formula & space group & functional & result \\
\hline
NaBBr4 & I-42m, no. 121 & r²SCAN+rVV10 & minimum optical vibrational frequency 43 cm-1; maximum zone-center phonon frequency with LO-TO splitting 618 cm-1; vibrational frequency of sodium moving in phase with its own copies 103 cm-1 \\
Tl2SnSb2Se6 & P-3, no. 147 & r²SCAN+rVV10 & minimum optical vibrational frequency 30 cm-1; maximum zone-center phonon frequency with LO-TO splitting 244 cm-1; vibrational frequency of thallium moving in phase with its own copies 44 cm-1 \\
KPb2SbTe4 & R3m, no. 160 & r²SCAN+rVV10 & minimum optical vibrational frequency 31 cm-1; maximum zone-center phonon frequency with LO-TO splitting 160 cm-1 \\
potassium monouranate & I4/mmm, no. 139 & r²SCAN+rVV10 & minimum optical vibrational frequency 104 cm-1; maximum zone-center phonon frequency with LO-TO splitting 786 cm-1; total width Δω of the hyperbolic spectral ranges 359 cm-1; lowest IR-active phonon frequency 104 cm-1 \\
digallium trisulfide & C2/c, no. 15 & r²SCAN+rVV10 & minimum optical vibrational frequency 67 cm-1; maximum zone-center phonon frequency with LO-TO splitting 454 cm-1; total width Δω of the hyperbolic spectral ranges 171 cm-1 \\
ScB3O6 & Ibam, no. 72 & r²SCAN+rVV10 & minimum optical vibrational frequency 116 cm-1; maximum zone-center phonon frequency with LO-TO splitting 1565 cm-1; total width Δω of the hyperbolic spectral ranges 825 cm-1; lowest IR-active phonon frequency 193 cm-1 \\
PdSi3P4 & I-42m, no. 121 & r²SCAN+rVV10 & minimum optical vibrational frequency 103 cm-1; maximum zone-center phonon frequency with LO-TO splitting 523 cm-1 \\
barium lithium fluoride & Pm-3m, no. 221 & r²SCAN+rVV10 & minimum optical vibrational frequency 148 cm-1; maximum zone-center phonon frequency with LO-TO splitting 511 cm-1; vibrational frequency of lithium moving in phase with its own copies 401 cm-1 \\
1T-stannic sulfide & - & r²SCAN+rVV10 & minimum optical vibrational frequency 208 cm-1; maximum zone-center phonon frequency with LO-TO splitting 359 cm-1 \\
Ba2SrBr6 & I4/mmm & r²SCAN+rVV10 & minimum optical vibrational frequency 36 cm-1; highest vibrational frequency 159 cm-1 \\
ZrTi2S6 & C2/m, no. 12 & r²SCAN+rVV10 & minimum optical vibrational frequency 70 cm-1; maximum zone-center phonon frequency with LO-TO splitting 384 cm-1 \\
CsCuCdS2 & I-4m2 & r²SCAN+rVV10 & minimum optical vibrational frequency 30 cm-1; maximum zone-center phonon frequency with LO-TO splitting 295 cm-1; vibrational frequency of copper moving in phase with its own copies 59 cm-1 \\